Simulation summary

Task: estimate the SevenNet-0 (machine-learned potential) result for hexagonal Zn4InGaO7 (P63/mmc) (-1.2% isotropic strain within the (11-20) plane).
Answer: energy relative to the unstrained cell 2.190 meV/atom and mean in-plane stress, positive in tension -2.347 GPa

Q: What does DFT-HSE06 give for tetragonal LuHf2NbO8 (I-4)?
A: The calculated smallest direct gap is 5.113 eV.